Simulation summary

Formula & Space group & Theory & Alloy formation enthalpy from the C2/m parent compounds In2O3 and Al2O3 [meV atom⁻¹] \\
\hline
ordered Al0.5In1.5O3 & Cm, #8 & DFT (PBE) & 84.77 \\